DFT (r2SCAN) run on L12 TiPt₃, lanthanum substituting for titanium (LaTi), sublattice concentration 1/8 finished: a = 3.959 Å, average distance from the impurity site to the 12 nearest atoms = 2.917 Å, ΔV/V (per-atom volumes) = 2.957 %
r2SCAN+D3(BJ)-ATM+SOC run on Al1 As8 Ga7 (Fmm2, #42), silicon substituting for gallium (SiGa) (site 2 of 3), sublattice concentration 1/14 (remark: doubtful: it includes the strain energy of another functional's geometry) finished: ΔE_sub = 1.63 eV
DFT (r2SCAN) run on Ag1 Au3 La4 (Pm, #6), hafnium substituting for lanthanum (HfLa) (site 4 of 4), sublattice concentration 1/16 finished: ΔE_sub = 1.41 eV
LAK run on Mg2TiO4 (P4122) (remark: doubtful: it includes the strain energy of another functional's geometry) finished: ΔEf = -3.24 eV atom⁻¹; vs expt.: Mg2TiO4 (Fd-3m): formation enthalpy -2164 kJ/mol (298 K)
DFT (PBEsol) run on In1 Si1 Te3, neutral antisite indium on the silicon sublattice (InSi) in a sheet, supercell of 30 atoms finished: computed largest gap near EF = 0.841 eV, computed E_gap (HOMO-LUMO) = 0.000 eV
DFT (PBEsol) run on Al2 La3 Sn2 (Immm, #71), (010) surface, film thickness 11.4 Å finished: density of states within about 0.2 eV of the Fermi energy = 0.889 states/eV per atom
hybrid DFT (HSE06) run on Li1 Rb1 Se1 (P4/nmm, #129), (100) surface, film thickness 11.4 Å finished: ionization energy = 4.56 eV
DFT (r2SCAN) run on Mg4PdBi (C2/c), neutral Bi vacancy, 24-atom cell finished: density of states within about 0.4 eV of the Fermi energy = 0.340 states/eV per atom
LDA+U run on PaO2 (Fm-3m), Zr substituting for Pa, 1 in 8 finished: density of states within about 0.4 eV of the Fermi energy = 0.937 states/eV per atom
mBEEF run on Cd1 Se4 Te1 Zn4 (I-4m2, #119), (100) surface, film thickness 8.2 Å finished: electron affinity = 3.87 eV
BEEF-vdW run on Sn3 Y4 (I-43d, #220) finished: density of states within about 0.4 eV of the Fermi energy = 0.557 states/eV per atom
hybrid DFT (HSE06) run on Ga1 Pt1 Zr1 (P6₃/mmc, #194), neutral antisite zirconium on the platinum sublattice (ZrPt), supercell of 36 atoms finished: density of states within about 0.4 eV of the Fermi energy = 0.473 states/eV per atom
DFT (r2SCAN) run on Ba2 O6 Ti1 Zr1 (P4mm, #99), niobium substituting for zirconium (NbZr), sublattice concentration 1/4 finished: ΔE_sub = 2.49 eV
DFT (r2SCAN) run on Al1 C1 Ti2 (R-3m, #166), neutral antisite titanium on the aluminum sublattice (TiAl), 28-atom supercell, referenced to the pure elements finished: energy of formation = 1.10 eV
DFT (r2SCAN) run on Fe7 Si2 Y3 (C2/m, #12), neutral yttrium vacancy (VY) (16-fold site), supercell of 36 atoms finished: density of states within about 0.4 eV of the Fermi energy = 0.668 states/eV per atom, spin polarization near the Fermi level = -39.08 %, cell spin magnetic moment = 42.45 μ_B, largest local magnetic moment (spin contribution) = 2.755 μ_B
HSE06+D3(BJ) run on Cl2 I2 Zr1 (P2/c, #13), neutral iodine vacancy (VI), 30-atom supercell, referenced to the pure elements (remark: doubtful: it includes the strain energy of another functional's geometry) finished: energy of formation = 2.62 eV